Task: estimate the r2SCAN on PBEsol geometries result for hydrogen atoms inserted at random interstitial positions in Rh (rhodium metal) in Fm-3m (12.0 per 100 lattice sites).
Answer: density of states at the Fermi level 1.1 states/(eV atom)